Compound; Symmetry; Case; Functional; Remark; Enthalpy of formation [eV/atom]; lab value
TaNbS2Te2; #156; -; rev-vdW-DF2; -; -0.8; -
SnPbZrRuO6; #160; 2 + 2 superlattice; DFT-LDA; doubtful: it includes the strain energy of another functional's geometry; -2.1; -
Cu2ZnSnSe2S2; #5; 1 + 1 superlattice; DFT (PBEsol); -; -0.4; -
La2Pt2SiGe; #44; 1 + 1 superlattice; AM05; doubtful: it includes the strain energy of another functional's geometry; -1.1; -
MgCdZn2O4; #123; 2 + 2 superlattice; SevenNet-l3i5 (machine-learned potential); -; -1.5; -
Ti2Te2P; -; nanosheet; r2SCAN+D3(BJ); -; -1.0; -
Cs2CdPbF6; #166; 2 + 2 superlattice; DFT-LDA; -; -2.6; -
PtPdTe2SeS; #6; 2 + 2 superlattice; DFT (PBEsol); doubtful: it includes the strain energy of another functional's geometry; -0.3; -
MgCdHgTe3; #44; -; DFT (PBEsol); -; -0.4; -
orthorhombic nickel germanide; -; -; vdW-DF-cx; -; -0.4; -
PtNiSe2; -; nanosheet; optB88-vdW; doubtful: it includes the strain energy of another functional's geometry; 0.0; -
indium(I) iodide (InI); #63; -; PET-OMat-S+D3(BJ) (machine-learned potential); -; -0.7; formation enthalpy = -116.3 kJ/mol, or -0.6027 eV/atom (298 K)